Calculated properties

KRbTa2O6 (space group C2/m) by PBEsol => energy of mixing ΔE_mix (reference states: RbTaO3 and KTaO3, both in space group C2/m) -2.103 meV/atom
Mg2CdHg3Te6 (magnesium cadmium mercury telluride) (space group C2) by LAK (remark: doubtful: it includes the strain energy of another functional's geometry) => formation energy per atom -0.42 eV/atom